First-principles data

## Hf3TaNb3C7 (Cm, no. 8), neutral Hf vacancy (site 3 of 3), 42-atom supercell, referenced to the pure elements
OFR2 results
remark: doubtful: it includes the strain energy of another functional's geometry
formation energy: 6.48 eV

## beta-Ag2HgI4, neutral Hg vacancy, 35-atom supercell, referenced to the pure elements
DFT (LDA) results
remark: doubtful: it includes the strain energy of another functional's geometry
formation energy: 2.26 eV

## Ca7In3O2 (Cmmm, no. 65), neutral O vacancy, 24-atom supercell, referenced to the pure elements
MACE-MPA-0 (machine-learned potential) results
formation energy: 6.52 eV

## Ir3Rh5 (Pmm2, no. 25), neutral Rh vacancy (site 2 of 4), 32-atom simulation cell, Rh-rich chemical potentials
DFT (PBEsol) results
formation energy: 2.03 eV

## Hf2WIrO8 (Cmm2, no. 35), neutral Hf vacancy (site 1 of 2), 24-atom supercell, referenced to the pure elements
DFT (r2SCAN) results
remark: doubtful
formation energy: 9.35 eV

## SrPd2In (R-3m), neutral Sr interstitial, 32-atom cell, from the pure elements
PET-MAD-S 1.6 (machine-learned potential) results
formation energy: 1.07 eV

## InGa2Al5N8 (Pmm2), neutral N vacancy (site 3 of 6), 32-atom cell, from the pure elements
DFT (PBEsol) results
formation energy: 4.00 eV

## GaAlPSb (P3m1, no. 156), neutral Al antisite on the Ga site (site 3 of 3), 48-atom supercell, referenced to the pure elements
MS2 results
remark: doubtful: it includes the strain energy of another functional's geometry
formation energy: -0.25 eV